Calculated properties

According to N12, La3FeGe (P4mm) has a formation energy of -0.29 eV/atom.